DFT results

| crystal | system | theory | remark | quadrupole coupling C_Q of ⁶⁷Zn [MHz] | field-gradient asymmetry η |
|---|---|---|---|---|---|
| underdense amorphous InGaZnO$_{4}$ of density 5.53 g/cm³ | Zn atom (with a share of the trapped electrons; neighbours O at 1.88 and 2.10 Å; nearest metal Ga at 2.50 Å; 1.52 Å from the defect) at an O vacancy (charge 0; the missing O was bonded to 2 In, 1 Ga and 1 Zn; nearest metals Zn at 1.5 Å, Ga at 1.6 Å, In at 2.3 Å, In at 2.6 Å and Zn at 3.8 Å) | DFT-r2SCAN | such values missed their lab check; a learned potential made the glass | -43.2 | 0.89 |